GGA-PBEsol run on WMoS4, sheet, under +1% of biaxial strain in its plane finished: lattice constant a = 3.175 Å, lattice constant b = 5.499 Å, height between the outermost atoms = 3.104 Å